DFT results

Formula  Symmetry  System  Theory  Remark  Result  observed
p(2×2) asymmetric-dimer reconstruction of clean Si(100)  -  O atom (bonded to 2 H, and to Si of the surface) of intact adsorbed H2O, adsorbate coverage of 0.85 per nm²  r2SCAN on r2SCAN+rVV10 geometries  -  Q_Bader of O (ground state) -1.40 e; Bader charge on core-ionised O, counting the hole's positive charge -0.96 e; core-hole-induced increase in the adsorbate's Bader electron count (overestimates CT) 0.40  -
gas-phase dissociative ionization e⁻ + n-C3F7OCH3 → C2F5 + CH3OCF2⁺ + 2 e⁻  -  parent molecule: heptafluoropropyl methyl ether  PBE0-D3(BJ)//ωB97X-D3(BJ)  -  reaction threshold energy from thermochemistry at 0 K 10.90 eV  -
copper  Fm-3m, #225  (11 9 -1) surface, non-reconstructed, misoriented from the (110) plane  LDA on rescaled PBEsol geometries  not checked against measurements  electron work function 4.75 eV  -
wurtzite AlN with Hf on 4.17% of the cation sites and C on 4.17% of the anion sites  -  stress-free, one quasi-random Al46Hf2C2N46 cell  r2SCAN+rVV10  -  mean basal-plane Born effective charge of Al (⊥ c) 2.55 e; mean Z*_zz of Al (z ∥ c) 2.69 e; mean basal-plane Born effective charge of Hf (⊥ c) 3.46 e; mean Z*_zz of Hf (z ∥ c) 4.87 e; mean basal-plane Born effective charge of N (⊥ c) -2.59 e; mean Z*_zz of N (z ∥ c) -2.76 e  -
uncovered monoclinic HfO2 (001)  -  etch step *HfCl2 + HCl(g) → *HfCl2-Cl + H (on 1 O) (HCl splitting its H-Cl bond; once the site has reacted with 2 HCl), 1.06 nm² supercell  r2SCAN+rVV10  not checked against measurements; no saddle was found; the surface is metastable, as it has a lower form  ΔE‡ relative to the initial state 0.00 eV  -
magnesium–nickel neutral-atom pair in isolation  -  collision: head-on, energy: CM frame, electronic state: lowest found  scalar-relativistic MP2  not checked against measurements; far from CCSD(T), as second order isn't enough  minimum approach distance at an energy of 1 eV 1.612 Å; minimum approach distance at an energy of 3 eV 1.510 Å; minimum approach distance at an energy of 10 eV 1.315 Å  -
gas-phase dissociation AlMe3(py) → AlMe3 + pyridine  -  py: pyridine  r2SCAN-D4//ωB97X-D3(BJ)  not checked against measurements  energy required to break the bond at T = 0 K 1.13 eV  -
electron-impact ion-pair formation from gas-phase AlH(NH2)2 yielding AlH(NH2)⁺ and NH2⁻  -  -  CCSD(T)//ωB97X-D3(BJ)  not checked against measurements  reaction threshold energy from thermochemistry at 0 K 10.75 eV  -
α-gallium(III) nitride  -  calcium at the gallium position, ground-state configuration in each charge state  HSEsol  not checked against measurements  (0/-1) CTL above the VBM 0.47 eV; pressure dependence of the (0/-1) level above E_V, d(E_T − E_V)/dP 0 meV/GPa; d(E_C − E_T)/dp, 0/-1 level 37 meV/GPa  GaN (P63mc): defect level above the valence band 0.5 eV (for Ca, acceptor, -/0 transition, Ga site, photoluminescence)
In-Ga-Zn oxide (amorphous, 3:1:2 metal atomic ratio)  -  In atom (bonded to 6 O; 2.63 Å from the defect) at interstitial H (charge +1; as a hydroxyl; nearest metals Ga at 2.4 Å, In at 2.6 Å, In at 2.6 Å, Zn at 2.7 Å and In at 2.8 Å)  LAK on r2SCAN geometries  such values missed their lab check, which had only other elements; a learned potential made the glass  ¹¹⁵In quadrupole coupling C_Q (eQV_zz/h) -136 MHz  -
Si–N bond cleavage by HF together with H3O⁺ in the silicon nitride cluster model SiH(OH)2-NHSiH3 in aqueous solution  -  3 extra explicit H2O, [preassociated etchant] = 1 M, associative mechanism  DLPNO-CCSD(T)/CBS//B3LYP-D4 plus ωB97M-V/SMD solvation  this method missed its lab check; ωB97M-V's Si-N barriers are far below those from measured etch rates  Gibbs free energy of activation ΔG‡ at 25 °C for the greatest climb from the reactants or any previously reached minimum 27.8 kJ mol⁻¹; decadic logarithm of the Eyring–Polanyi rate per bond in s⁻¹ at 25 °C with the pre-formed etchant complex at 1 mol dm⁻³ 7.9  -
decomposition of chemisorbed or physisorbed CH3CH(CH3)NCH to surface-bound CH3C(CH3)NCH and H on Ni/Si-terminated NiSi(111)  -  -  RPBE//rev-vdW-DF2  -  barrier height from the adsorbed reactant to the transition state 1.20 eV  -
Zn-doped (10-13)[1-210] symmetric tilt grain boundary in hcp Ru  -  substitutional at Ru site, 2.25 solute atoms/nm²  r2SCAN + Landauer transport  this method missed its lab check on pure metals' clean boundaries; may not be converged  increase in resistance-area product over the clean boundary 0.14 fΩ m²; RA product 0.459 fΩ m²; 1 − T̄ (T̄ = mean electron transmission probability) 44.6 %; Landauer conductance divided by cross-sectional area 0.9730 ×10¹⁵ S/m²  -
aluminium oxide  -  recoiling Al atom, corundum lattice, primary knock-on atom with 6 bonds to O, 190-atom simulation cell at 0 K, initial velocity along [0.57 0.43 -1 -0.31], 3° off the direction of a bond partner, impact parameter 0.1 Å for the O atom 1.9 Å ahead  r2SCAN molecular dynamics  -  max. KE of any other atom (E_PKA = 39.1 eV) 25.9 eV; max. KE of any other atom (E_PKA = 42.8 eV) 28.6 eV  -
alpha-germanium  -  silicon-nitrogen pair (Si_Ge–N_Ge), at the measured lattice, charge +1, C3v symmetry, local vibrational mode: the 3rd highest of 4, shared by the defect's N and Si, 2-fold degenerate  RPBE  -  ω_harm (64-site cell, 1 k-point) 322 1/cm  -
rhodium–osmium neutral-atom pair in isolation  -  lowest electronic state found, interaction energy divided by the bare nuclear Coulomb repulsion  scalar-relativistic r2SCAN  not checked against measurements; lacks spin-orbit coupling, which matters here  screening function at r = 1.1 Å 0.00319; screening function at r = 1.2 Å 0.00207; screening function at r = 1.3 Å 0.00131; screening function at r = 1.4 Å 0.000798; screening function at r = 1.5 Å 0.000457; screening function at r = 1.6 Å 0.000236  -
H2O2-mediated Ga–O bond scission in the Ga2O3 model cluster Ga(OH)2(H2O)-OGa(OH)2(H2O) in water without cleavage of the etchant's O–O bond  -  microsolvated by 3 extra waters, 1 mol/L etchant, metal binds the entering ligand first  ωB97M-V/SMD//B3LYP-D4  this method missed its lab check; includes the metal's uptake of water; the metal may hold too few waters; forms with a further bridge, which can be much lower, were left out  electronic energy change on forming the reactant complex from the isolated reactants -76.0 kJ mol⁻¹; electronic energy of the Ga–O bond-forming first transition state with respect to the separated reactants -58.3 kJ mol⁻¹; ΔE_el(INT1, bond intact, new non-aqua ligand on the metal) vs. separated reactants -59.0 kJ mol⁻¹; ΔE(TS2, 2 H transfers) relative to separated reactants -56.4 kJ mol⁻¹; ΔE_elec (separated reactants → Int2, bond intact, new metal-bound group other than H2O) -78.8 kJ mol⁻¹; E_elec(TS3, Ga–O cleavage) − ΣE_elec(isolated reactants) -44.0 kJ mol⁻¹  -
adsorbate-free Ir(111)  -  surface Ir atom (bonded to 9 Ir, and to Si of the adsorbate; level with the adsorbate-free surface's top heavy atom; one of 2 alike) beside the adsorbed product of the step SiH2Cl* → SiH2* + Cl* (earlier: SiH2Cl2 dissociates at its bond to Cl), adsorbate coverage of 0.98 per nm²  RPBE ΔSCF on r2SCAN+rVV10 geometries  its lab check passed, but had no case like this; one H had left the Si atom beforehand, which the equation doesn't show; the product may have lower forms  Ir 4f7/2 core-electron binding energy (CEBE) from E_F on a scale anchored to one measured line 60.38 eV; binding energy offset of the iridium 4f7/2 photoemission peak from the substrate's own peak -0.43 eV  -
the reaction RhCl(PF3)* → Rh(PF3)* + Cl* on Rh(211)  -  -  r2SCAN+rVV10//rev-vdW-DF2  the same calculation in rev-vdW-DF2 missed its lab check; the slab's lower magnetic state isn't used  barrier height from the adsorbed reactant to the transition state 0.01 eV  -
nickel–zinc neutral-atom pair in isolation  -  collision: head-on, energy: CM frame, electronic state: lowest found  scalar-relativistic PBE0  not checked against measurements  minimum approach distance at an energy of 1000 eV 0.538 Å; minimum approach distance at an energy of 3000 eV 0.3832 Å  -
wurtzite AlN co-doped with Mg (4.17% of cation sites) and Sn (4.17% of cation sites)  -  stress-free, one Al44Mg2Sn2N48 SQS, homogeneous ferroelectric reversal along the path through the layered-hexagonal nonpolar reference  DFT (LDA)  the same calculation in r2SCAN+rVV10 missed its lab check; real films switch at far lower fields  homogeneous-switching coercive field from the path's steepest slope, forward 27.1 MV/cm; ideal coercive field from the steepest point of the switching energy profile, backward 27.0 MV/cm  -
aluminum cluster (n = 5) on a bare GaAs(110) substrate  -  no reaction with the surface  rev-vdW-DF2  the same calculation in r2SCAN+rVV10 missed its lab check; the program warned about an electronic state; the flat form isn't level  energy of the heaped or upright form less the flat-lying form 0.68 eV  -
amorphous sp²-BN  -  reaction B-N + HF → B-F + H-N of one molecule with one B-N bond, at the bond with the lowest TS energy found  r2SCAN+rVV10  barely checked against measurements; the glass is a bond-switching model; probably about 0.2 eV too low, to judge by coupled cluster on molecules; the molecule may have easier ways to react  activation energy E_a from the lowest-energy pre-reaction state at the bond 0.04 eV  -
amorphous InGaZnO4 (cooled at 270 K/ps)  -  O atom (bonded to 1 Ga and 3 Zn; 2.72 Å from the defect) at interstitial H (charge -1; as a hydroxyl; nearest metals Ga at 2.5 Å, Ga at 2.6 Å, Zn at 2.6 Å, Ga at 2.8 Å and Zn at 2.9 Å)  DFT (r2SCAN)  not checked against measurements; a learned potential made the glass; it may ionize in a larger cell; metals trap two of the electrons, and in HSE06 such forms are almost never as stable as charge +1; without the cell's charged background, about 0.2 eV higher per unit of positive charge; with the core hole its sign may differ  initial-state O 1s core-level binding energy shift relative to the O average in the defect-free film 0.36 eV; initial-state oxygen 1s core-electron binding energy minus that of the same atom without the defect 0.51 eV  -
CH3C(CH)NCHCHNC(CH)CH3(a) → CH3C(CH)NCHCHN(a) + CH3CCH(a), NiAl(110), Al/Ni termination  -  -  harmonic transition-state theory on RPBE//rev-vdW-DF2  -  log10 of the forward rate coefficient in s⁻¹ at 200 °C -6.0; log10 of the forward rate coefficient in s⁻¹ at 300 °C -2.7; log10 of the forward rate coefficient in s⁻¹ at 400 °C -0.4; log10(k_rev/s⁻¹) at 300 °C, per site at unit coverages -4.8  -
near-interface hydrogen interstitial in Al2O3/4H-SiC(0001)  -  4.8 Å into the 4H-SiC from interface 2, the C face, (000-1), of 4H-SiC against Al2O3, bonded to 1 C + 1 Si at charge +1, bonded to 3 Si at charge -1  DFT (r2SCAN)  one site in one model; the same calculation in HSE06 missed its lab check  Fermi level above the 4H-SiC VBM at which charge states +1 and -1 have equal formation energy 1.36 eV  -
regular carbon-carbon bond close to the polar-face 4H-SiC/SiO2 interface in model 4  -  1.1 Å into the 4H-SiC from interface 1, the Si face, (0001), of 4H-SiC against SiO2, at a site bonded to 1 C + 3 Si  hybrid DFT (HSE06)  one site in one model; this method missed its lab check  isotropic C-13 hyperfine coupling of the atom with the most spin at charge state -1 126.2 MHz  -
non-crystalline In2O3  -  O atom (bonded to 3 In; 3.28 Å from the defect) at an O vacancy (charge +2; the missing O was bonded to 3 In; nearest metals In at 2.4 Å, In at 2.6 Å, In at 2.8 Å, In at 3.8 Å and In at 3.9 Å)  HSE06 on r2SCAN geometries  such values missed their lab check; a learned potential made the glass  ¹⁷O C_Q 2.76 MHz  -
amorphous SiO2 with a surface OH density of 4.1 nm⁻²  -  C atom (in C12H33HfN4; bonded to 3 H and C; C-C 1.52 Å) of reacted Hf(NEtMe)4 (turned into C12H33HfN4 (with H from the slab, on O)), adsorbate coverage of 0.69 per nm²  r2SCAN ΔSCF on r2SCAN+rVV10 geometries  its lab check passed, but had no case like this; one small patch, and a learned potential made the glass; the surface is metastable, as it has a lower form; other products may be lower  binding energy E_b of the carbon 1s level with respect to the vacuum level of the surface without adsorbates (calibrated to one measured line) 290.13 eV  -
gas-phase dissociative ionization e⁻ + ZnMe(OSiMe3) → ZnMe⁺ + OSiMe3 + 2 e⁻  -  -  ωB97M-V//ωB97X-D3(BJ)  not checked against measurements  reaction threshold energy from thermochemistry at 0 K 11.85 eV  -
amorphous In-Ga-Zn oxide (In:Ga:Zn = 2:3:1)  -  O atom (bonded to 2 Ga and 2 Zn; 3.46 Å from the defect) at an O vacancy holding one H (charge -1; as H on metal; the missing O was bonded to 1 In, 2 Ga and 1 Zn; nearest metals Zn at 1.5 Å, Ga at 1.8 Å, Ga at 2.1 Å, Zn at 2.6 Å and In at 3.6 Å)  HSE06 on r2SCAN geometries  such values missed their lab check; a learned potential made the glass; metals trap two of the electrons, and in HSE06 such forms are almost never as stable as charge +1  ¹⁷O C_Q -3.34 MHz  -
HF adsorbed on bare rutile GeO2(110)  -  coverage 0.93 per nm², reacted: split into F (on Ge) and H (on O), 1 F-H bond opened  r2SCAN+rVV10  not checked against measurements; depends on the slab's thickness  reactive chemisorption energy, gas-phase reference (negative = exothermic) -1.95 eV  -